Computed values

We ran DD-RSH-CAM on the Au(i) defect in sinoite (disilicon dinitride oxide) (remark: further charges may be stable) and found that its transition level above valence band (+2/+1) is 0.49 eV, its transition level below conduction band (+2/+1) is 7.64 eV, its transition level above valence band (+1/0) is 4.83 eV, its transition level below conduction band (+1/0) is 3.30 eV, its transition level above valence band (0/-1) is 5.51 eV and its transition level below conduction band (0/-1) is 2.63 eV.